DFT results

| Crystal | Functional | Remark | Insulator density [g cm⁻³] | Optical dielectric constant of the insulator |
|---|---|---|---|---|
| Zr₀.₇Al₀.₃O₁.₈₅/GaN gate stack | r2SCAN | a learned potential made the glass | 4.710 | 4.056 |